Computed values

Crystal & Symmetry & System & Method & Remark & Result & experimental value \\
\hline
Gd₂Li₂In & P4/mbm & - & HSE12s & - & calculated band gap 0.00 eV & - \\
Ru₂PO₅ & I4₁/amd & using the Fe₂PO₅ cell parameters & WC & - & density of states within about 0.4 eV of the Fermi level 0.185 states/eV per atom & - \\
ZrTiSe4 & C2 & - & r2SCAN+D3(BJ) & - & density 5.310 g/cm³; mean distance to the nearest neighbour 2.572 Å; lattice constant a 12.72 Å; lattice constant b 7.341 Å; lattice constant c 13.75 Å; β of the conventional cell 117.5 ° & - \\
Ca₂WTiO₆ & C2/m & - & GGA-PBEsol & - & density of states within about 0.2 eV of the Fermi level 0.337 states/eV per atom; shear modulus (Hill average) 80.90 GPa; Young's modulus (Hill average) 212.4 GPa; Poisson's ratio (Hill average) 0.312; longitudinal speed of sound in a polycrystal 7.088 km/s; transverse speed of sound in a polycrystal 3.702 km/s & - \\
TiNb₄C₄ & I4/m & - & PET-MAD-S 1.6 (machine-learned potential) & - & volume 12.3 Å³/atom & - \\
SmAg2Ge2 & I4/mmm & +2% biaxial strain in the (001) plane, other dimensions held & GGA-PBEsol & - & magnetic moment 1.15 μB/atom & - \\
NiRhF₆ & P3̄ & - & GGA-PBEsol & - & calculated band gap 0.00 eV & - \\
C₈H₈I₄ & P2₁/c & - & HSEsol+SOC & - & calculated band gap 3.46 eV & - \\
ZnS & P3m1 & ε_biax = -2% in the (101̄0) plane & GW (G0W0 from r2SCAN) & doubtful: the k-mesh, or the interpolation on it, may be too coarse & calculated smallest direct gap 3.582 eV & unstrained ZnS (zinc-blende, F-43m): band gap = 3.67 eV (298 K, direct, optical absorption) \\
ordered In₀.₇₅Al₀.₂₅P₀.₇₅As₀.₂₅ & Cm & ε_biax = +2.4% in the (010) plane & r²SCAN & - & hole mass (harmonic mean over directions) 0.190 m_e; energy relative to the unstrained cell 12.39 meV/atom; mean in-plane stress, positive in tension 3.245 GPa & - \\
La₄BiAs₂Te & P2/m & - & HSE & - & density of states within about 0.2 eV of the Fermi level 0.276 states/eV per atom; shear modulus (Hill average) 37.41 GPa; Young's modulus (Hill average) 93.65 GPa; Poisson's ratio (Hill average) 0.252; longitudinal speed of sound in a polycrystal 4.091 km/s; transverse speed of sound in a polycrystal 2.356 km/s & - \\
Sn₂GeSe₆ & - & two-dimensional structure, +0.5% in-plane biaxial strain & PET-MAD-S 1.6 (machine-learned potential) & - & energy relative to the unstrained cell 0.577 meV/atom; mean in-plane stress, positive in tension 0.444 N/m & - \\
BaSr₂S₃ & C2/m & - & rev-vdW-DF2 & - & volume 29.5 Å³/atom & - \\
Al₂ZrO₅ & Cmcm & - & HISS & - & calculated band gap 7.40 eV & - \\
LuGaO3 & Imma & - & WC & - & volume 11.0 Å³/atom & - \\
Nb6Co7 & R-3m & on the lattice of Nb6Pd7 & GGA-PBEsol & - & density of states within about 0.4 eV of the Fermi level 1.415 states/eV per atom; spin polarisation near the Fermi level -10.71 %; largest spin moment on one atom 1.447 μB & - \\
ordered Hf₁.₅Ti₀.₅TaN₃ & P3m1 & - & sX-LDA & - & calculated band gap 0.00 eV & - \\
Li2HgSnS2Te2 & C2 & - & PBEsol+D3 & doubtful: it includes the strain energy of another functional's geometry & energy relative to the Fmm2 order -8.431 meV/atom & - \\
Cs₂InSb & P2₁/m & ε_[010] = -1%, uniaxial & HSE & - & lattice constant a 7.909 Å; lattice constant b 4.618 Å; lattice constant c 11.43 Å; density 4.194 g/cm³; mean distance to the nearest neighbour 3.416 Å; shortest distance from In to its first shell of neighbours 2.917 Å & - \\
ordered Ta₀.₅Nb₀.₅Co₂Mo & P4̄m2 & using the TaNbW₄Mo₂ cell parameters & r²SCAN & - & density of states within about 0.2 eV of the Fermi level 0.613 states/eV per atom; spin polarisation near the Fermi level -46.32 %; largest spin moment on one atom 2.181 μB & - \\
BeSiP2 & Amm2 & - & r²SCAN & - & electron effective mass 0.29 m_e & - \\
Cr₂S₃ & R3̄c & - & GGA-PBEsol & - & density 4.304 g/cm³; mean distance to the nearest neighbour 2.336 Å; lattice constant a 5.928 Å; lattice constant c 15.23 Å; mean distance from the Cr site to its 6 nearest neighbours 2.341 Å & Cr2S3 (rhombohedral, R-3): density = 3.77 g/cm³ \\
ordered In₀.₂Ga₀.₈Sb & Imm2 & - & PET-OMat-S (machine-learned potential) & - & shear modulus (Hill average) 24.77 GPa; Young's modulus (Hill average) 61.84 GPa; Poisson's ratio (Hill average) 0.248; Vickers hardness (empirical estimate) 3.740 GPa; longitudinal speed of sound in a polycrystal 3.727 km/s; transverse speed of sound in a polycrystal 2.156 km/s & - \\
Nb₃Ag & Pm3̄n & - & PET-OMat-S (machine-learned potential) & - & volume 18.1 Å³/atom & - \\
NiAgGa₄ & P4/mmm & - & BEEF-vdW & - & density of states within about 0.2 eV of the Fermi level 0.418 states/eV per atom & - \\
Pt3Ni3Ge4 & Cm & at 10 GPa & DFT-LDA & - & density of states within about 0.2 eV of the Fermi level 0.404 states/eV per atom & - \\
AgHg₂GaS₄ & I4̄2m & - & DFT-LDA & - & lowest optical phonon at the zone centre (negative if imaginary) 18.74 cm⁻¹ & - \\
LaPtAlO₆ & P312 & - & WC & doubtful: it includes the strain energy of another functional's geometry & formation energy -1.97 eV/atom & - \\
ZrVNi2Si4 & P4mm & - & GGA-PBEsol & - & magnetic moment 0.04 μB/atom & - \\
ordered AlAs₀.₂₅Sb₀.₇₅ & Pmm2 & - & HSE & - & density 4.121 g/cm³; mean distance to the nearest neighbour 2.572 Å & - \\
YbRh₃B₂ & P6/mmm & - & r²SCAN & doubtful: two programs disagree under PBEsol & formation energy -0.83 eV/atom & - \\
La3TiSb5 & P63/mcm & -3% uniaxial strain along [11-20] & r²SCAN & doubtful & density of states within about 0.4 eV of the Fermi level 0.378 states/eV per atom & - \\